First-principles data

Crystal, Space group, Method, Mean density of states in a window of roughly ±0.4 eV centred on EF [states/eV per atom]
CaMgLa4Se3S3, P2/m, HSE06 hybrid DFT, 0.272